Computed values

When CuH on Al-terminated θ-CuAl₂(001) is calculated with r²SCAN+rVV10//rev-vdW-DF2 (remark: the same calculation in rev-vdW-DF2 missed its lab check), the formation energy (against Cu(s) and H2(g)) is 0.16 eV.
When CH₂CHCC on Mo(111) is calculated with rev-vdW-DF2 (remark: this method missed its lab check), the formation energy (against CH4(g) and H2(g)) is 2.92 eV.
We ran DD-PBE0 on substitutional N on the O site in amorphous In-Ga-O (In:Ga = 1:1) (at an O site originally bonded to Ga at 1.88 Å, Ga at 1.93 Å, In at 2.17 Å, Fermi level at the conduction band minimum, against ½N2 and ½O2) (remark: a learned potential made the glass; not checked against measurements, and a related check on crystals missed; one site in one model) and found that its formation energy (charge +1) is 5.77 eV and its formation energy (charge -1) is 3.76 eV.
When Cl_O in amorphous In-Ga-Zn-O (In:Ga:Zn = 3:1:1) (at an O site originally bonded to Zn at 2.00 Å, Zn at 2.06 Å, In at 2.12 Å, In at 2.21 Å, Fermi level at the conduction band minimum, against ½Cl2 and ½O2) is calculated with HSE06 (relaxed in HSE06) (remark: a learned potential made the glass; not checked against measurements; one site in one model), the formation energy (charge +1) is 1.52 eV.
We ran r²SCAN+rVV10//rev-vdW-DF2 on CHCC on the Co/Si-terminated (100) surface of CoSi (remark: the same calculation in rev-vdW-DF2 missed its lab check; the slab's lower magnetic state isn't used) and found that its formation energy (against CH4(g) and H2(g)) is 5.07 eV.
We ran optB88-vdW//rev-vdW-DF2 on CH₂CHCHC on the Al/Ni-terminated (110) surface of NiAl (remark: the same calculation in rev-vdW-DF2 missed its lab check) and found that its formation energy (against CH4(g) and H2(g)) is 4.96 eV.
We ran r2SCAN on H_i in a-Ga-Zn-O (Ga:Zn = 1:1) (mean over sites, Fermi level at the conduction band minimum, against ½H2) (remark: a learned potential made the glass; not checked against measurements) and found that its formation energy (charge +1) is -0.34 eV and its formation energy (charge -1, counting only the hydride at -1) is 0.77 eV.
When CHNH₂ on Cu(111) is calculated with RPBE//rev-vdW-DF2 (remark: the same calculation in rev-vdW-DF2 missed its lab check), the formation energy (against CH4(g), NH3(g) and H2(g)) is 2.74 eV.